First-principles data

According to r2SCAN, LaH2F (P6/mmm) (-2% uniaxial strain along [11-20]) has a static dielectric constant of 13.3.